Simulation summary

Task: estimate the r2SCAN result for interstitial H near the interface of nitrided SiO2 on 4H-SiC(11-20) (6.8 Å into the 4H-SiC from interface 2, bonded to 1 C at charge +1, bonded to 4 Si at charge -1) (remark: one site in one model; the same calculation in HSE06 missed its lab check).
Answer: transition level above valence band of 4H-SiC (+1/-1) 1.38 eV